| Crystal | Case | Method | Harmonic wavenumber shift Δν on substituting ¹⁸O for ¹⁶O at the defect's oxygen site [cm-1] |
|---|---|---|---|
| diamond cubic elemental silicon | arsenic on a lattice site adjacent to an oxygen interstitial, charge +1, Cs symmetry, local vibrational mode: the highest of 2, an asymmetric Si-O-Si stretch | r2SCAN | -52.1 |